monoclinic zirconia, nitrogen–nitrogen complex (N<sub>O</sub>–N<sub>O</sub>), charge +1, spin 1/2, on the O site with 3 Zr at a mean 2.09 Å and the O site with 3 Zr at a mean 2.09 Å, about C1 symmetry, nucleus: Zr with 6 O at 2.09 to 2.27 Å and 1 N at 2.22 Å, 3.03 Å from the atom with the most spin | DFT-HSE06 (remark: the isotropic part is numerically unsure by about 3 MHz; the isotropic part lacks core polarization) | principal ⁹¹Zr hyperfine value (smallest in size) -54.4 MHz | principal ⁹¹Zr hyperfine value (middle in size) -54.8 MHz | principal ⁹¹Zr hyperfine value (largest in size) -73.4 MHz